## rhombohedral Na3Y3MnS8 (space group No. 166)
r²SCAN shifted to the HSE06 gap results
static refractive index n(0): 2.44
ion-clamped dielectric constant: 5.94
index of refraction at 589 nm: 2.54
Δn (long-wavelength limit): 0.228
optical anisotropy Δn (589 nm): 0.387
direct absorption onset at α = 1 μm⁻¹: 1.62 eV

## triclinic Bi6RuO12 (space group No. 2)
r2SCAN results
magnetic moment per atom: 0.0 μB per atom

## rhombohedral La2IrS (space group No. 166)
r²SCAN+rVV10 results
resistivity × MFP, worst axis: 21.0 ×10⁻¹⁶ Ω m²

## CaAsO2Cl (space group P21/m)
r2SCAN results
conduction-band density-of-states effective mass: 2.3 m0
effective conduction band density of states (300 K): 8.8e+19 cm^-3
energy distance from the lowest conduction band to the next: 0.66 eV
hole mass: 1.7 m0
density-of-states mass md* for holes: 2.7 m0
300 K effective density of valence-band states NV: 1.1e+20 cm^-3

## monoclinic MnSiS4 (space group No. 12)
r²SCAN+rVV10 results
⟨q_Bader⟩(Mn): 1.34 e
⟨q_Bader⟩(Si): 2.54 e
⟨q_Bader⟩(S): -0.97 e

## orthorhombic Fe5Pt6Ga (space group No. 71)
r2SCAN results
dNN(Fe–Pt): 2.60 Å
dNN(Pt–Ga): 2.62 Å
NN Fe–Fe separation: 2.69 Å

## triclinic NiVF6 (space group No. 2)
r²SCAN+U results
magnetic moment per atom: 0.0 μB per atom

## MgCoGa (space group Imma)
r2SCAN results
shear modulus: 71.1 GPa
E: 174 GPa
Poisson's ratio (μ): 0.22
ρ: 5.79 g/cm³
bulk modulus: 104 GPa
A^U: 0.27